We ran transition-state theory on HSE06-D3(BJ)//r2SCAN+rVV10 with a ωB97M-V cluster correction on the reaction O-H* + Si2Cl6 → O-Si(SiCl3)Cl2* + HCl (first ligand exchange; SiCl3 = trichlorosilyl) on α-quartz SiO2(10-10) with 7.6 vicinal silanols per nm² (1.31 nm² cell) (remark: r2SCAN+rVV10 missed its lab check on barriers) and found that its lg(r/s⁻¹) per vacant site for reaction from the gas phase at 100 °C and 1 Torr is -1.5, its lg(r/s⁻¹) per vacant site for reaction from the gas phase at 200 °C and 1 Torr is -1.3, its lg(r/s⁻¹) per vacant site for reaction from the gas phase at 300 °C and 1 Torr is -1.2, its lg(r/s⁻¹) per vacant site for reaction from the gas phase at 400 °C and 1 Torr is -1.1, its log10 of the rate constant (s⁻¹) for reaction from the adsorbed state at 100 °C is 3.0 and its log10 of the rate constant (s⁻¹) for reaction from the adsorbed state at 200 °C is 4.8.